Computed values

1. baddeleyite-type hafnium oxide, complex formed by O-site C and O-site F, charge 0, spin 1/2, on the O site with 4 Hf at a mean 2.20 Å and the O site with 3 Hf at a mean 2.08 Å, about C1 symmetry, nucleus: Hf with 5 O at 2.07 to 2.17 Å, 1 F at 2.21 Å and 1 C at 2.23 Å, 2.23 Å from the atom with the most spin: r²SCAN on HSE06 geometries (remark: this charge is never the stable one; the isotropic part lacks core polarization) isotropic hyperfine coupling constant of ¹⁷⁷Hf 88.0 MHz, dipolar ¹⁷⁷Hf hyperfine coupling constant T (A∥ = a_iso + 2T) 12.0 MHz